Computed values

Formula, Space group, System, Theory, Remark, Result
PdAuCu, I4mm, on the lattice of PdAuAg, LAK, -, calculated electronic band gap 0.0 eV
TbAgTe2, P-421m, -, HSE06, -, max. atomic spin moment m_s 5.914 μ_B
hafnium zirconium tungsten nitride Hf2ZrWN4, P3m1, -, WC, -, "near-Fermi-level density of states (DOS, window half-width ≈ 0.2 eV) 0.380 states/eV per atom"
ordered Mg0.5Hg0.5S, P3m1, -, GW (G0W0 from r2SCAN), -, calculated smallest direct gap 1.820 eV
ordered Mg0.75Zn0.25O, R-3m, -, HSE12, doubtful: it includes the strain energy of another functional's geometry, structural energy difference relative to the Pm-3m form 1.26 meV per atom
Ti2Zn, P63/mmc, on the lattice of Ti2Al, PBEsol, -, calculated electronic band gap 0.0 eV
Ba3RaF8, Pm-3m, -, PET-MAD-S 1.6+D3(BJ) (machine-learned potential), -, atomic volume 20 Å³ per atom
VO2(R), -, constrained to the CrO2 lattice, PBEsol+DMFT, -, largest persistent d-electron local moment in the paramagnet 0.721 μ_B; maximum instantaneous local moment of a d shell 1.569 μ_B; quasiparticle mass renormalization 2.242
ordered Ga0.2Al0.8N, I-4, -, HSE06+BSE, -, n(589 nm) with excitonic effects 2.280
Ti-Nb compound TiNb2, Cmcm, -, HISS, -, calculated electronic band gap 0.0 eV
KScSe2, R-3m, -, r²SCAN, -, E_form -1.9 eV per atom
B4N2PAs, P3m1, at a pressure of 6 GPa, PBEsol, -, minimum optical phonon frequency ω_min at the Γ point (imaginary modes negative) 128.6 cm⁻¹